First-principles data

DFT-PBE run on BaMg2Bi2 [P-3m1, no. 164], (0001) biaxial strain, ε = -3% finished: strain normal to the (0001) plane = 1.912 %
PBE+D3(BJ) run on TaMoS4 [P-6m2, no. 187], (0001) biaxial strain, ε = +2.4% finished: strain normal to the (0001) plane = -0.524 %
DFT-PBE run on hexagonal perovskite CsMgCl3, (0001) biaxial strain, ε = -0.5% finished: strain normal to the (0001) plane = 0.074 %
PBE+D3(BJ) run on ZrReS3Te [P3m1], +1.2% biaxial strain in the (0001) plane finished: strain normal to the (0001) plane = -0.528 %
PBE+D3(BJ) run on 1T-TiSe2 [P-3m1], +0.75% biaxial strain in the (0001) plane finished: strain normal to the (0001) plane = -0.381 %
DFT-PBEsol run on MnSbO3 [R3m, no. 160], (0001) biaxial strain, ε = -1% finished: strain normal to the (0001) plane = 0.745 %
DFT-PBEsol run on alpha-Zr [P6_3/mmc, no. 194], (0001) biaxial strain, ε = -3.6% finished: strain normal to the (0001) plane = 3.633 %
DFT-PBEsol run on Ti3Co3Ge2Si [P-6, no. 174], (0001) biaxial strain, ε = +1% finished: strain normal to the (0001) plane = -1.014 %
DFT-PBE run on Cd4S3Se [P3m1], -1.5% biaxial strain in the (0001) plane finished: strain normal to the (0001) plane = 1.296 %
DFT (r2SCAN) run on PbCdSe2 [R-3m], -1.5% biaxial strain in the (0001) plane finished: strain normal to the (0001) plane = 1.474 %
PBE+D3(BJ) run on Sb2Se2Te [R3m, no. 160], (0001) biaxial strain, ε = -1.5% finished: strain normal to the (0001) plane = 1.597 %
DFT (r2SCAN) run on AuIn2Sn2Sb [R3m, no. 160], (0001) biaxial strain, ε = +1.2% finished: strain normal to the (0001) plane = -0.990 %
DFT-PBE run on ordered Mg0.5Zn0.5O [R-3m, no. 166], (0001) biaxial strain, ε = +2% finished: strain normal to the (0001) plane = -1.141 %
DFT-PBE run on Zr2MnCoSe2 [R3m, no. 160], (0001) biaxial strain, ε = -1% finished: strain normal to the (0001) plane = 0.999 %
PBE+D3(BJ) run on ordered WSe1.25Te0.75 [P3m1, no. 156], (0001) biaxial strain, ε = -2.4% finished: strain normal to the (0001) plane = 1.004 %
DFT-PBEsol run on Hf3Ru3BiAs2 [P3, no. 143], (0001) biaxial strain, ε = +4.5% finished: strain normal to the (0001) plane = -4.675 %
PBE+D3(BJ) run on CdGa2SnO6 [P-3m1, no. 164], (0001) biaxial strain, ε = -2% finished: strain normal to the (0001) plane = 4.048 %
DFT-PBE run on ordered Ga0.5Al0.5N [P3m1, no. 156], (0001) biaxial strain, ε = -3.6% finished: strain normal to the (0001) plane = 1.692 %
rVV10 run on TiMoS2Se2 [P3m1, no. 156], (0001) biaxial strain, ε = +4.5% finished: strain normal to the (0001) plane = -2.341 %
rev-vdW-DF2 run on SnWTe4 [P-6m2, no. 187], (0001) biaxial strain, ε = +3% finished: strain normal to the (0001) plane = -1.255 %
DFT (r2SCAN) run on hcp Ru, (0001) biaxial strain, ε = +2.25% finished: strain normal to the (0001) plane = -1.277 %
DFT-PBEsol run on ZrHf2C2Si [P3m1, no. 156], (0001) biaxial strain, ε = -2.4% finished: strain normal to the (0001) plane = 1.803 %
DFT-PBEsol run on wurtzite SiC, (0001) biaxial strain, ε = -2% finished: strain normal to the (0001) plane = 0.433 %
DFT-PBEsol run on Ti2TaAlC2 [P6_3/mmc, no. 194], (0001) biaxial strain, ε = -3.6% finished: strain normal to the (0001) plane = 2.466 %